Simulation summary

harmonic transition-state theory on r²SCAN+rVV10//rev-vdW-DF2 predicts that the reaction Ti(NH3)CpCl* → Ti(NH3)(Cp)* + Cl* on N/Ti-terminated TiN(100) (remark: the same calculation in rev-vdW-DF2 missed its lab check on barriers; a lower minimum than the products' lies just after the saddle) has a lg(k_rev/s⁻¹) at 300 °C, site-normalised, unit coverages of 13.1. harmonic transition-state theory on optB88-vdW//rev-vdW-DF2 predicts that the reaction TaH3Cp2* → TaH3(Cp)* + (Cp)* on N-terminated ε-TaN(10-11) (remark: the same calculation in rev-vdW-DF2 missed its lab check on barriers; it probably has a faster way to split) has a lg(k_rev/s⁻¹) at 300 °C, site-normalised, unit coverages of -7.3 and a log10 of the reactive sticking probability at 300 °C of 0.0. harmonic transition-state theory on rev-vdW-DF2 gives the reaction Si2H6* → SiH3SiH2* + H* on Ru/Si-terminated CsCl-type RuSi(110) precovered with 7.2 Cl per nm² (0.97 nm² cell) (remark: this method missed its lab check on clean surfaces' barriers; the surface itself rearranges; an adsorbate has partly split; the layer rearranges into a higher form than its reference, and a lower one may exist) a lg(k_rev/s⁻¹) at 300 °C, site-normalised, unit coverages of 9.3. harmonic transition-state theory on RPBE//rev-vdW-DF2 gives the surface reaction SiF(CH3)3_ads → SiF(CH3)2_ads + CH3_ads over W(110) (remark: a lower path, on which other bonds change too, may exist; only an estimate, as no saddle converged) a lg(k_rev/s⁻¹) at 300 °C, site-normalised, unit coverages of -6.0 and a log10 of the reactive sticking probability at 300 °C of -20.5. harmonic transition-state theory on optB88-vdW//rev-vdW-DF2 gives HCOOH(ads) → CHOH(ads) + O(ads) on Ru(0001) with 1.3 nm⁻² of preadsorbed hexafluoroacetylacetonate (1.59 nm² cell, hfac: hexafluoroacetylacetonate) (remark: the same calculation in rev-vdW-DF2 missed its lab check on clean surfaces' barriers) a lg(k_rev/s⁻¹) at 300 °C, site-normalised, unit coverages of 0.4. harmonic transition-state theory on optB88-vdW//rev-vdW-DF2 gives the surface reaction Ni(CH2CHCH2)2(a) → Ni(CH2CHCH2)(a) + CH2CHCH2(a) on Si-terminated NiSi2(111) with Ni preadsorbed at 15.6 atoms nm⁻² (cell cross-section 1.15 nm^2) (remark: the same calculation in rev-vdW-DF2 missed its lab check on clean surfaces' barriers; an earlier saddle may be higher) a lg(k_rev/s⁻¹) at 300 °C, site-normalised, unit coverages of 11.0 and a log10 of the reactive sticking probability at 300 °C of 0.0. harmonic transition-state theory on RPBE//rev-vdW-DF2 gives the reaction MoCp2Cl2* + AlH2* → MoCp2Cl* + AlH2Cl* on Mo(110) (remark: an adsorbate's ring lies on the surface, and has nearly left its metal; the path may rise further; the barrier may be far too high, as the path may not begin at the reactant's lowest pose; only an estimate, as no saddle converged) a lg(k_rev/s⁻¹) at 300 °C, site-normalised, unit coverages of -16.2. harmonic transition-state theory on optB88-vdW//rev-vdW-DF2 predicts that Cl loss from cyclo[CH(SiCl2)CHCHCHCH]* to the surface, giving cyclo[CH(SiCl)CHCHCHCH]* + Cl*, on Si/Ti-terminated Ti5Si3(0001) (remark: the same calculation in rev-vdW-DF2 missed its lab check on barriers; the program warned about an electronic state; the path may rise further; only an estimate, as no saddle converged) has a lg(k_rev/s⁻¹) at 300 °C, site-normalised, unit coverages of 4.2. harmonic transition-state theory on r²SCAN+rVV10//rev-vdW-DF2 gives the reaction Si2H6* → SiH3SiH2* + H* on Si-terminated tetragonal WSi2(112) precovered with 8.0 Cl per nm² (1.24 nm² cell) (remark: the same calculation in rev-vdW-DF2 missed its lab check on clean surfaces' barriers; the surface itself rearranges; the layer rearranges into a lower form than its reference; the layer rearranges into a higher form than its reference, and a lower one may exist; the layer has a lower arrangement that the search missed; the saddle has no imaginary mode on a rigid slab; may include a further rebuilding of the surface) a lg(k_rev/s⁻¹) at 300 °C, site-normalised, unit coverages of 10.9. harmonic transition-state theory on optB88-vdW//rev-vdW-DF2 predicts that the reaction Ru(cyclo[CCHCHCHCH])* → Ru* + cyclo[CCHCHCHCH]* on Al/Ru-terminated RuAl(110) (remark: the same calculation in rev-vdW-DF2 missed its lab check on barriers; no saddle, and the path may rise further) has a lg(k_rev/s⁻¹) at 300 °C, site-normalised, unit coverages of 7.6. harmonic transition-state theory on rev-vdW-DF2 gives TaBr dissociation (TaBr* → Ta* + Br*) on Al3Ta(110), Al terminated, at an Al precoverage of 6.5 per nm² (cell cross-section 1.4 nm^2) (remark: this method missed its lab check on clean surfaces' barriers; an adsorbed state may be short-lived; the barrier may be too high, as the path starts above the reactants' lowest state; the surface itself rearranges) a lg(k_rev/s⁻¹) at 300 °C, site-normalised, unit coverages of 9.0. harmonic transition-state theory on rev-vdW-DF2 predicts that the surface reaction MoCl4_ads + H_ads → MoCl3_ads + HCl_ads on Si-terminated Mo5Si3(110) (remark: this method missed its lab check on barriers; the barrier may be far too high, as the path may not begin at the reactant's lowest pose; the path may not begin at the reactant's pose; only an estimate, as no saddle converged; further bonds break past the saddle) has a lg(k_rev/s⁻¹) at 300 °C, site-normalised, unit coverages of -1.2. harmonic transition-state theory on RPBE//rev-vdW-DF2 gives the reaction Rh(CH2CHCHCH2)(Cp)* → Rh(CH2CHCHCH2)* + (Cp)* on Rh(100) (remark: it probably has a faster way to split) a lg(k_rev/s⁻¹) at 300 °C, site-normalised, unit coverages of -0.7 and a log10 of the reactive sticking probability at 300 °C of 0.0. harmonic transition-state theory on RPBE//rev-vdW-DF2 gives the reaction SiBr2I2* → SiBr2I* + I* on Si-terminated TiSi(210) (axes b < c < a) (remark: it probably has a faster way to split; no saddle, as the path falls straight to the products; further bonds break past the saddle) a lg(k_rev/s⁻¹) at 300 °C, site-normalised, unit coverages of 4.4 and a log10 of the reactive sticking probability at 300 °C of -0.7. harmonic transition-state theory on RPBE//rev-vdW-DF2 gives the reaction Zr(C2H5)CpCl2* + H* → ZrCpCl2* + C2H6* on Al-terminated D023-ZrAl3(110) (remark: the barrier may be far too high, as the path may not begin at the reactant's lowest pose; the path may not begin at the reactant's pose) a lg(k_rev/s⁻¹) at 300 °C, site-normalised, unit coverages of -4.9. harmonic transition-state theory on rev-vdW-DF2 gives the surface step Ni(NO)(ads) → Ni(ads) + NO(ads) on Ni2Al3(10-11) with Al termination (remark: this method missed its lab check on barriers) a lg(k_rev/s⁻¹) at 300 °C, site-normalised, unit coverages of 1.9.